With DFT-PBEsol, we obtain for Ag randomly substituted for Al in scandium trialuminide (Pm-3m) (5.8 per 100 lattice sites, or 8% of the Al sites) a smallest nearest-neighbour separation between silver atoms of 2.91 Å, a smallest separation between any silver atom and its nearest scandium neighbour of 2.89 Å, a smallest separation between any silver atom and its nearest aluminum neighbour of 2.80 Å, a smallest nearest-neighbour separation between scandium atoms of 3.91 Å, a smallest separation between any scandium atom and its nearest aluminum neighbour of 2.80 Å and a smallest nearest-neighbour separation between aluminum atoms of 2.81 Å.